Calculated properties

| Formula | Symmetry | System | Theory | Cell volume per atom [Å^3/atom] |
|---|---|---|---|---|
| Sc2ZnSnO6 | P-6m2 | at 2 GPa | rigid-ion Morse (force field) | 12 |